At the DD-PBE0 on HSE06 geometries level, a Bi atom occupying a Si lattice site in β-Si3N4 (charge 0, spin 1/2, about Cs symmetry) (remark: this charge is never the stable one) shows a net spin magnetization summed over all Bi sites of 0.21 electrons, a net spin magnetization summed over all N sites of 0.75 electrons and a net spin magnetization summed over all Si sites of 0.04 electrons.